Calculated properties

[GFN1-xTB (tight binding)] Ga4P3As (space group P3m1) (remark: without LO-TO splitting): maximum zone-center phonon frequency (no LO-TO splitting) = 335 cm⁻¹
[HLE16] Cu3ScAl2O6 (space group C2/m): electron effective mass m* = 0.64 m_0
[hybrid DFT (HSE06)] Ba2Sc2O5 (space group P4/mmm), at 6 GPa: lowest ω_opt(Γ) (< 0 if imaginary) = 91.72 cm⁻¹
[optB88-vdW] Pt2ZrS2Te4 (space group #156): N(E) within ~0.2 eV of E_F = 0.481 states/eV per atom